Computed values

Formula, Space group, System, Method, Result
zinc-blende gallium arsenide, #216, -1% biaxial strain in the (001) plane, MACE-MPA-0 (machine-learned potential), minimum optical phonon frequency ω_min at the Γ point (imaginary modes negative) 249.7 cm⁻¹
ordered Zr0.5Ti0.5O2, #141, +1% biaxial strain in the (100) plane, LDA, direction-averaged hole mass mh (harmonic mean) 2.886 m_0